Within r2SCAN+rVV10, orthorhombic thallium tin trichloride (Cmcm) is found to have a NN Sn–Cl separation of 2.80 Å and a NN Tl–Cl separation of 3.17 Å.
Within r2SCAN+rVV10, rhombohedral ILiPbSe (R3m) is found to have a NN Li–Se separation of 2.88 Å, a NN Pb–Se separation of 2.92 Å and a NN Li–I separation of 2.98 Å.